DFT results

1. bare Pd(111), surface Pd atom (bonded to 9 Pd, and to C of the adsorbate; 0.2 Å above the adsorbate-free surface's top heavy atom) beside the adsorbed product of the step AlMe3 → AlMe2* + Me*, coverage 0.95 per nm²: r2SCAN ΔSCF on r2SCAN+rVV10 geometries (remark: its lab check passed, but had no case like this; the product may have lower forms) Pd 3d5/2 core-level binding energy relative to EF (calibrated against one experimental peak) 335.89 eV, Pd 3d5/2 chemical shift referenced to the substrate's own Pd 3d5/2 line 0.80 eV, ΔBE_initial(Pd 3d5/2) vs. substrate peak 0.31 eV, final-state relaxation term in BE(Pd 3d5/2) − BE(substrate Pd 3d5/2) 0.49 eV